[DFT (r2SCAN)] Sc2MnSnC in P4/mmm: reflectance (450 nm) = 46 %, reflectance (550 nm) = 43 %, reflectance (633 nm) = 43 %, reflectance (650 nm) = 45 %